| compound | system | functional | Bader charge on the adsorbate (net, positive for electron loss) [e] | work function change upon adsorption [eV] |
|---|---|---|---|---|
| CO2 on clean Ru(0001) | coverage 0.99 × 10¹⁴ cm⁻², molecular state | r²SCAN+rVV10 | -0.92 | 0.36 |